crystal	space group	theory	modulus of elasticity in shear [GPa]	Young modulus [GPa]
Ti2Os3Si	I4/mmm	DFT (r2SCAN)	155	394